First-principles data

Q: What does PET-MAD-S 1.6 (machine-learned potential) give for trigonal CuPd2Mg6 (No. 164)?
A: The G_VRH is 23.83 GPa, the polycrystalline Young's modulus (Hill) is 63.34 GPa, the C11 is 116.3 GPa, the C12 is 50.92 GPa, the C13 is 24.98 GPa and the C33 is 122.9 GPa.

Q: What does MACE-MPA-0 (machine-learned potential) give for orthorhombic Co6NiMnB4 (No. 38)?
A: The G_VRH is 117.4 GPa, the polycrystalline Young's modulus (Hill) is 296.1 GPa, the highest Γ-point phonon frequency of the simulation cell is 521.4 cm^-1, the energy of mixing ΔE_mix (reference states: MnCo3B2 and NiCo3B2, both in space group Fmm2) is 2.338 meV/atom, the ν (Hill average) is 0.260 and the longitudinal wave speed c_L in a polycrystal is 6.665 km s⁻¹.

Q: What does EAM (force field) give for monoclinic AuAgPt8 (No. 10)?
A: The G_VRH is 50.51 GPa, the polycrystalline Young's modulus (Hill) is 141.0 GPa, the highest Γ-point phonon frequency of the simulation cell is 192.4 cm^-1, the energy of mixing ΔE_mix (reference states: Pt4Ag and Pt4Au, both in space group R-3m) is -4.057 meV/atom, the ν (Hill average) is 0.395 and the longitudinal wave speed c_L in a polycrystal is 3.801 km s⁻¹.

Q: What does SevenNet-l3i5 (machine-learned potential) give for tetragonal Ir8Ta (No. 139)?
A: The G_VRH is 114.2 GPa, the polycrystalline Young's modulus (Hill) is 307.4 GPa, the C11 is 510.1 GPa, the C12 is 189.2 GPa, the C13 is 286.7 GPa and the C33 is 446.0 GPa.

Q: What does MACE-MPA-0 (machine-learned potential) give for monoclinic ordered Ga0.4Al0.6Sb0.8P0.2 (No. 8)?
A: The G_VRH is 27.45 GPa, the polycrystalline Young's modulus (Hill) is 70.54 GPa, the highest Γ-point phonon frequency of the simulation cell is 388.6 cm^-1, the energy of mixing ΔE_mix (reference states: Ga2Al3Sb5 and Ga2Al3P5, both in space group Cm) is 33.44 meV/atom, the ν (Hill average) is 0.285 and the empirical Vickers hardness estimate is 4.145 GPa.

Q: What does PBEsol give for rhombohedral Lu4Ca3O9 (No. 146)?
A: The G_VRH is 51.62 GPa, the polycrystalline Young's modulus (Hill) is 136.9 GPa, the C11 is 222.9 GPa and the C12 is 105.4 GPa.

Q: What does PET-OMAD-S (machine-learned potential) give for rhombohedral TiWNb2C4 (No. 160)?
A: The G_VRH is 147.9 GPa, the polycrystalline Young's modulus (Hill) is 378.0 GPa, the C11 is 473.8 GPa, the C12 is 169.4 GPa, the C13 is 208.0 GPa and the C33 is 434.8 GPa.

Q: What does PBEsol give for ScAlO3 perovskite (Pnma)?
A: The G_VRH is 123.5 GPa, the polycrystalline Young's modulus (Hill) is 311.8 GPa, the ν (Hill average) is 0.263, the longitudinal wave speed c_L in a polycrystal is 9.442 km s⁻¹, the polycrystalline transverse sound velocity is 5.356 km s⁻¹ and the θ_D from elastic constants is 844.5 K.
Measurements on it find a shear modulus of 140 GPa (perovskite, isotropic aggregate value), a longitudinal speed of sound of 9.25 km/s (polycrystal, bulk density 4.15 g/cm3) and a transverse speed of sound of 5.72 km/s (perovskite, isotropic aggregate value).

Task: estimate the MACE-MPA-0 (machine-learned potential) result for tetragonal VBa2S4 (No. 139).
Answer: G_VRH 25.61 GPa, polycrystalline Young's modulus (Hill) 67.00 GPa, C11 81.50 GPa, C12 45.44 GPa, C13 40.64 GPa and C33 110.7 GPa

Q: What does SevenNet-l3i5 (machine-learned potential) give for rhombohedral Al7Nb5Ta (No. 160)?
A: The G_VRH is 58.69 GPa, the polycrystalline Young's modulus (Hill) is 156.6 GPa, the highest Γ-point phonon frequency of the simulation cell is 581.7 cm^-1, the energy of mixing ΔE_mix (reference states: Ta6Al7 and Nb6Al7, both in space group R-3m) is -6.361 meV/atom, the ν (Hill average) is 0.334 and the longitudinal wave speed c_L in a polycrystal is 6.054 km s⁻¹.

Q: What does SevenNet-0 (machine-learned potential) give for monoclinic Fe2RuOsP4 (No. 6) (remark: doubtful: it relaxed to a cell whose proportions differ from the given one's by over 8%)?
A: The G_VRH is 60.70 GPa, the polycrystalline Young's modulus (Hill) is 165.6 GPa, the highest Γ-point phonon frequency of the simulation cell is 382.2 cm^-1, the energy of mixing ΔE_mix (reference states: RuFeP2 and OsFeP2, both in space group Pmc21) is 0.174 meV/atom, the ν (Hill average) is 0.364 and the longitudinal wave speed c_L in a polycrystal is 5.703 km s⁻¹.

Q: What does LDA give for tetragonal ordered Zn0.5Cd0.5SnSb2 (No. 82)?
A: The G_VRH is 23.54 GPa, the polycrystalline Young's modulus (Hill) is 60.76 GPa, the highest Γ-point phonon frequency of the simulation cell is 198.2 cm^-1, the energy of mixing ΔE_mix (reference states: ZnSnSb2 and CdSnSb2, both in space group I-42d) is 3.540 meV/atom, the ν (Hill average) is 0.290 and the longitudinal wave speed c_L in a polycrystal is 3.668 km s⁻¹.